We ran GGA-PBEsol on cubic barium dichloride (space group Fm-3m) and found that its bulk modulus B is 34 GPa. Experimentally, BaCl2 (Pnma) has a bulk modulus of 47.2 GPa.
When Al5RhMoW (space group P4/mmm) is calculated with PET-OMat-S (machine-learned potential), the bulk modulus B is 155 GPa.